{"compound": "TiS5", "space_group": "Cmcm", "method": "rev-vdW-DF2", "volume [Å³ per atom]": 20.2}
{"compound": "AgMgVO4", "space_group": "Pnma", "method": "r2SCAN", "formation energy [eV per atom]": -2.23}
{"compound": "Mg2VBr6", "space_group": "C2/m", "method": "r²SCAN+U+rVV10", "formation energy [eV per atom]": -1.54}
{"compound": "trechmannite (AgAsS2)", "method": "HSE06", "computed band gap [eV]": 2.17, "experiment": "AgAsS2 (phase not stated): band gap = 1.95 eV"}
{"compound": "ScTiNi2Sn2", "space_group": "R3m", "method": "r2SCAN", "shear modulus [GPa]": 57, "Young's modulus [GPa]": 147}
{"compound": "TiP-type ZrAs", "method": "r2SCAN", "shear modulus [GPa]": 71, "Young's modulus [GPa]": 179}
{"compound": "cubic perovskite PaRbO3", "method": "HSE06", "computed least direct gap [eV]": 5.23}
{"compound": "Ga3ZnCa2", "space_group": "P-6m2, no. 187", "method": "r2SCAN", "ratio of the second-greatest to the greatest of the three principal plasma energies": 0.69, "share of sunlight that a flat surface absorbs [%]": 37, "transmittance of daylight through a film 200 nm thick [%]": 0.00, "plasmonic quality −ε1/ε2 at 555 nm": 0.38, "reflectance at 555 nm [%]": 68, "contrast of the reflectance between polarisations at 555 nm [points]": 1}
{"compound": "TlZr4C2 (0 2 3)", "space_group": "Cmcm, no. 63", "method": "r2SCAN", "work function [eV]": 3.57}
{"compound": "SrInBi2", "space_group": "P4/mmm", "method": "r2SCAN", "magnetic moment [μB per atom]": 0.00}
{"compound": "Cd2Au3Ba (1 1 0)", "space_group": "Cmcm, no. 63", "method": "r2SCAN", "surface energy [J/m²]": 0.66}
{"compound": "cubic perovskite SrCrO3", "space_group": "Pm-3m", "method": "r2SCAN", "shear modulus [GPa]": 114, "Young's modulus [GPa]": 285}